Simulation summary

orthorhombic MoCo2 (Cmcm, no. 63) was studied in HISS+SOC, where its electronic DOS in a window of about ±0.2 eV centered on the Fermi energy equals 0.473 states/eV per atom.

Within HSE06, rhombohedral BaLa2Ru (R3m, no. 160) is found to have an electronic DOS in a window of about ±0.2 eV centered on the Fermi energy of 0.614 states/eV per atom.

Within vdW-DF2, tetragonal TaPt8 (I4/mmm, no. 139) (-0.8% uniaxial strain parallel to [100]) is found to have an electronic DOS in a window of about ±0.2 eV centered on the Fermi energy of 1.020 states/eV per atom, a strain energy of 0.555 meV per atom and a uniaxial stress σ (positive in tension) of -1.196 GPa.

CaMgSi2Al (I-4m2) was studied in r2SCAN, where its electronic DOS in a window of about ±0.2 eV centered on the Fermi energy equals 0.362 states/eV per atom, its ħω_p (directional average) equals 4.930 eV, its ωp (basal plane) equals 3.929 eV, its ħω_p,c equals 6.485 eV, its bulk resistivity × MFP, directional mean equals 15.25 10⁻¹⁶ Ω m² and its resistivity–mean free path product in the basal plane equals 23.10 10⁻¹⁶ Ω m².

cubic Sc4Sb3Se (Pm-3m, no. 221) was studied in LDA, where its electronic DOS in a window of about ±0.2 eV centered on the Fermi energy equals 0.293 states/eV per atom, its G_VRH equals 45.99 GPa, its VRH Young's modulus equals 116.2 GPa, its single-crystal elastic constant C11 equals 195.3 GPa, its single-crystal elastic constant C12 equals 24.82 GPa and its single-crystal elastic constant C44 equals 29.63 GPa.

Within rev-vdW-DF2, tetragonal Y5RuAl4 (P4/mmm, no. 123) (cell parameters taken from Sc5RuAl4) is found to have an electronic DOS in a window of about ±0.2 eV centered on the Fermi energy of 0.285 states/eV per atom.

VRuCo2 (P4/mmm) was studied in HSE12s, where its electronic DOS in a window of about ±0.2 eV centered on the Fermi energy equals 0.543 states/eV per atom, its average band velocity magnitude at EF equals 4.755 10⁵ m/s, its G_VRH equals 155.6 GPa, its VRH Young's modulus equals 394.8 GPa, its single-crystal elastic constant C11 equals 422.7 GPa and its single-crystal elastic constant C12 equals 258.7 GPa.

hexagonal Mg5Zn (P-6m2, no. 187) was studied in optB86b-vdW, where its electronic DOS in a window of about ±0.2 eV centered on the Fermi energy equals 0.399 states/eV per atom.

Within HSE06, tetragonal Nb2IrPt5 (I4/mmm, no. 139) (-3% uniaxial strain parallel to [100]) is found to have an electronic DOS in a window of about ±0.2 eV centered on the Fermi energy of 0.663 states/eV per atom, a strain energy of 16.42 meV per atom and a uniaxial stress σ (positive in tension) of -12.60 GPa.

Within LDA+SOC, MgTiCu2Ga2 (P-3m1) (on the lattice of MgScCu2Ga2) is found to have an electronic DOS in a window of about ±0.2 eV centered on the Fermi energy of 0.352 states/eV per atom.

Within TM, trigonal SrNi2As2 (P-3m1, no. 164) is found to have an electronic DOS in a window of about ±0.2 eV centered on the Fermi energy of 0.617 states/eV per atom.

tetragonal Sc2HfPd (P4/mmm, no. 123) (cell parameters taken from Sc2HfCu) was studied in r2SCAN, where its electronic DOS in a window of about ±0.2 eV centered on the Fermi energy equals 1.115 states/eV per atom, its average band velocity magnitude at EF equals 2.798 10⁵ m/s, its ħω_p (directional average) equals 4.088 eV, its ωp (basal plane) equals 4.334 eV, its ħω_p,c equals 3.546 eV and its bulk resistivity × MFP, directional mean equals 10.35 10⁻¹⁶ Ω m².

Within LDA, trigonal TaNbSi3C5 (P3m1, no. 156) (remark: doubtful: the average over energy may be far from the value at the Fermi level itself, and can even change the other way) is found to have an electronic DOS in a window of about ±0.2 eV centered on the Fermi energy of 0.354 states/eV per atom.

monoclinic VCr2 (C2/m, no. 12) was studied in MS-B86bl, where its electronic DOS in a window of about ±0.2 eV centered on the Fermi energy equals 0.584 states/eV per atom.

Within HSE06, NbSiAs (P4/nmm) (-2% biaxial strain in the (110) plane) is found to have an electronic DOS in a window of about ±0.2 eV centered on the Fermi energy of 0.168 states/eV per atom, a strain energy of 18.22 meV per atom and a mean in-plane stress (negative in compression) of -9.599 GPa.

ScHfAu2 (I4/mmm) (on the lattice of ScHfIr2) was studied in vdW-DF3-opt2, where its electronic DOS in a window of about ±0.2 eV centered on the Fermi energy equals 0.912 states/eV per atom and its average band velocity magnitude at EF equals 4.580 10⁵ m/s.